Calculated properties

Calculations on C$_6$H$_{20}$Cl$_2$N$_2$O$_{10}$ (No. 15) with rVV10 (remark: doubtful) yield a harmonic average of the effective mass of holes over crystal directions of 8.709 m0.
With DFT (r2SCAN), we obtain for Sc2GeO4 (R-3m) (at 4.5 GPa) a harmonic average of the effective mass of holes over crystal directions of 2.272 m0.